Calculations on Sc3GaN4 [#12] with PBE0 yield a theoretical energy band gap of 2.34 eV. Calculations on cubic perovskite KZnF3 [#221] (-1.6% uniaxial strain along [001]) with GW (G0W0 from PBE) (remark: doubtful: the step to a band edge, which was taken from another method's bands, may not hold here) yield a theoretical energy band gap of 7.04 eV.